First-principles data

* monoclinic Zn$_2$(BO$_3$)(OH) (P2$_1$), (1 0 $\bar{2}$) face, outermost layer ZnO, subsurface Zn, from the bulk band edges: hybrid DFT (HSE06) EA 2.66 eV